{"compound": "MgCaBaSbP", "space_group": "No. 36", "system": "C atom occupying a P lattice site (C(P))", "method": "r²SCAN+rVV10 with HSE06 band edges", "transition level above valence band (0/-1) [eV]": 0.60, "transition level below conduction band (0/-1) [eV]": 0.70}
{"compound": "half-Heusler PtYSb", "system": "Sb monovacancy (V(Sb))", "method": "r²SCAN with HSE06 band edges", "remark": "further charges may be stable", "transition level above valence band (+1/0) [eV]": 0.12, "transition level below conduction band (+1/0) [eV]": 0.67, "transition level above valence band (0/-1) [eV]": 0.59, "transition level below conduction band (0/-1) [eV]": 0.20}
{"compound": "Cd3TeS2", "space_group": "No. 43", "system": "F atom occupying a S lattice site (F(S)), Wyckoff position 8a (0, 0, 0.64)", "method": "r²SCAN+rVV10 with HSE06 band edges", "transition level above valence band (+1/-1) [eV]": 1.48, "transition level below conduction band (+1/-1) [eV]": 0.20}
{"compound": "AlGa2N3", "space_group": "No. 44", "system": "Si atom occupying a Ga lattice site (Si(Ga))", "method": "DFT-HSE06", "transition level above valence band (+1/0) [eV]": 3.73, "transition level below conduction band (+1/0) [eV]": 0.04}
{"compound": "Sn2OCN2", "space_group": "No. 56", "system": "antisite Sn on the N sublattice (Sn(N))", "method": "DFT-HSE06", "remark": "further charges may be stable", "transition level above valence band (+3/+1) [eV]": 0.67, "transition level below conduction band (+3/+1) [eV]": 1.33, "transition level above valence band (+1/-1) [eV]": 1.14, "transition level below conduction band (+1/-1) [eV]": 0.85}
{"compound": "2H-WSe2", "system": "N-Mo pair (N(Se)–Mo(W))", "method": "DFT-r2SCAN", "transition level above valence band (0/-1) [eV]": 0.24}
{"compound": "Ti2Sr5N6", "space_group": "No. 15", "system": "S atom occupying a N lattice site (S(N)), 8f site, fractional coordinates 0.21, 0.1, 0.43", "method": "r²SCAN with HSE06 band edges", "remark": "further charges may be stable", "transition level above valence band (+1/0) [eV]": 1.68, "transition level below conduction band (+1/0) [eV]": 0.91}
{"compound": "monoclinic ZrO2", "space_group": "P21/c", "system": "Ta on Zr's site next to Y on Zr's site", "method": "DFT-HSE06", "transition level above valence band (+1/0) [eV]": 0.34, "transition level below conduction band (+1/0) [eV]": 4.87, "transition level above valence band (0/-1) [eV]": 4.74, "transition level below conduction band (0/-1) [eV]": 0.46}
{"compound": "CdCu2GeTe2Se2", "space_group": "No. 42", "system": "Al atom occupying a Ge lattice site (Al(Ge))", "method": "r²SCAN+rVV10 with HSE06 band edges", "transition level above valence band (0/-1) [eV]": 0.03, "transition level below conduction band (0/-1) [eV]": 0.58}
{"compound": "Sr4SeS3", "space_group": "C2/m", "system": "Sr vacancy, site 4i at 0.37 0 0.13", "method": "r²SCAN+rVV10 with HSE06 band edges", "transition level above valence band (-1/-2) [eV]": 1.09, "transition level below conduction band (-1/-2) [eV]": 2.18}
{"compound": "Hg2GeO4", "space_group": "Fddd", "system": "O vacancy", "method": "DD-RSH-CAM", "remark": "further charges may be stable", "transition level above valence band (+2/0) [eV]": 2.49, "transition level below conduction band (+2/0) [eV]": 0.68}
{"compound": "ZnCdGe2P4", "space_group": "No. 82", "system": "Li atom occupying a Cd lattice site (Li(Cd))", "method": "r²SCAN with HSE06 band edges", "transition level above valence band (0/-1) [eV]": 0.03, "transition level below conduction band (0/-1) [eV]": 1.82}
{"compound": "m-HfO2", "system": "Sc-Mg pair (Sc(Hf)–Mg(Hf))", "method": "PBE0", "remark": "the host may rearrange around Mg_Hf–Sc_Hf(+1)", "transition level above valence band (+1/0) [eV]": 0.83}
{"compound": "GaTeCl", "space_group": "No. 58", "system": "Cl self-interstitial (Cl(i))", "method": "DD-RSH-CAM", "transition level above valence band (+1/-1) [eV]": 1.61, "transition level below conduction band (+1/-1) [eV]": 1.99}
{"compound": "monoclinic Ga2O3", "system": "Fe-C pair (Fe(Ga)–C(O))", "method": "DFT-r2SCAN", "remark": "the host may rearrange around C_O–Fe_Ga(+6); C_O–Fe_Ga(+6) may not be converged; the host may rearrange around C_O–Fe_Ga(+5); C_O–Fe_Ga(+5) may not be converged", "transition level above valence band (+6/+5) [eV]": 0.92}
{"compound": "chalcopyrite SnZnN2", "system": "N self-interstitial (N(i))", "method": "DFT-HSE06", "remark": "further charges may be stable", "transition level above valence band (+2/+1) [eV]": 0.66, "transition level below conduction band (+2/+1) [eV]": 0.51}